r2SCAN + Boltzmann transport with a constant mean free path run on K (elemental potassium) (Cmcm), r2SCAN-relaxed structure, a < b < c (remark: this method missed its lab check; in the main functional it relaxed into a higher symmetry) finished: ordinary R_H (B ∥ a, B → 0, 295 K) = -4.89 ×10⁻¹⁰ m³/C, ordinary Hall coefficient for B ∥ b and ω_cτ ≪ 1 at 295 K (R_H < 0 for electrons) = -4.86 ×10⁻¹⁰ m³/C, ordinary weak-field Hall coefficient at 295 K with the field along the c axis (negative for electron-like carriers) = -4.78 ×10⁻¹⁰ m³/C, low-field ordinary Hall constant at 295 K, averaged over field directions (positive if hole-like) = -4.84 ×10⁻¹⁰ m³/C
transition-state theory on ωB97M-V//r2SCAN+rVV10 run on amorphous SiO2 with 4.1 OH/nm², reaction [C4H9O3P]H* + Mo(NtBu)2(NMe2)2 → [C4H9O3P]Mo(NtBu)2(NMe2)* + HNMe2 (Mo(NtBu)2(NMe2)2 = bis(tert-butylimido)bis(dimethylamido)molybdenum) at a full inhibitor layer of butylphosphonic acid (bound by BuPO3H2 + OH* → PC4H10O3* + H2O; 3.4 per nm²), less one molecule per cell,, 1.45 nm² slab cell, gas phase at 10 Pa (remark: not checked against measurements; a chelated product may be lower; a lower path may exist; from a constrained structure, not a true saddle; one patch of a glass that a learned potential made; the slab has a lower form; the top may be a constrained point on the way into the layer; with estimated vibrations) finished: log10 of the net rate per site in s⁻¹ at 150 °C, ignoring competing reactions = 0.4, log10 of the net rate per site in s⁻¹ at 250 °C, ignoring competing reactions = -1.2, log10 of the net rate per site in s⁻¹ at 350 °C, ignoring competing reactions = -2.3
r2SCAN run on a-InGaZnO4 (low density, 5.53 g/cc), Zn atom (bonded to 3 O; to 4 O without the defect; 3.77 Å from the defect) at interstitial H (charge -1; as a hydroxyl; nearest metals Ga at 2.4 Å, Ga at 2.5 Å, Zn at 2.5 Å, Zn at 2.7 Å and In at 2.9 Å) (remark: such values missed their lab check; a learned potential made the glass; metals trap two of the electrons, and in HSE06 such forms are almost never as stable as charge +1; includes a lasting rearrangement of the glass) finished: C_Q (e²qQ/h) of ⁶⁷Zn = 43.2 MHz, asymmetry parameter of the nuclear quadrupole interaction = 0.87
TASK run on Si2N2O/Si(001) stack, interface no. 1 (remark: one small model of the interface; the same calculation in HSE06 missed its lab check) finished: valence band offset, E_VBM(Si) − E_VBM(a-Si2N2O) = 1.39 eV, CBO, CBM of a-Si2N2O minus CBM of Si = 2.90 eV
HSE06 on r2SCAN+rVV10 geometries run on polar o-phase (Pca21) ZrO2 (100) film with 6 layers of metal ions and vacuum on both sides, c-axis polarization, substitution of 2 Cl for one O on both sides of the slab (1 per side, cell area 26 Å²) (remark: this method missed its lab check; the k-mesh can miss a band edge) finished: ionisation energy from the bulk band edge (mean of both faces) = 9.27 eV
PBEsol on rescaled r2SCAN geometries run on added hydrogen atom in amorphous Ti35Si22N43, avg. over cells, w/o ZPE (remark: not checked against measurements; for H in metallic glasses such barriers are mostly above the measured ones; a learned potential made the glass) finished: permeation activation energy (per atom, referenced to gas-phase H2) = 0.83 eV, energy barrier to diffusion E_diff = 1.27 eV
r2SCAN+rVV10//rev-vdW-DF2 run on reaction Mo((CH3)3CN)2(N(CH3)2)N* + H* → Mo((CH3)3CN)2N* + HN(CH3)2* on Mo/N-terminated β-Mo2N(001) (remark: the same calculation in rev-vdW-DF2 missed its lab check; the program warned about an electronic state) finished: activation energy relative to the separately adsorbed reactants = 1.62 eV
CCSD(T)//ωB97X-D3(BJ) run on removal of one oxygen atom from an isolated OsO2Cl molecule to leave OsOCl (remark: not checked against measurements; some of this molecule's thresholds have a large triples correction; includes a large, rough spin-orbit shift) finished: 0 K bond dissociation energy = 5.95 eV